Computed values

Task: estimate the rev-vdW-DF2 result for AlH(EtCp) adsorbed on Al/Ni-terminated NiAl(110) (remark: some starts fell apart, so it may be short-lived).
Answer: shortest interfacial Al–Ni bond, adsorbate Al to surface Ni 2.44 Å, shortest adsorbate-surface Al-Al bond length 2.68 Å, shortest interfacial H–Al bond, adsorbate H to surface Al 1.71 Å, longest C-C bond length in the adsorbate 1.53 Å, longest Al–C bond in the adsorbed species 2.45 Å and Al–H bond length in the adsorbate 1.85 Å